First-principles data

When a vacuum-separated HfO₂ (011) slab containing 8 cation planes and constructed from the nonpolar orthorhombic structure (space group Pbcn) (indexed on a 4.9 × 5.7 × 5.2 Å cell, with 2 H2O taken up on each face per 38 Å² cell) is calculated with r2SCAN on r2SCAN+rVV10 geometries (remark: not checked against measurements; sensitive to the arrangement of H), the absolute difference in E_vac between the top and bottom surfaces is 0.04 eV.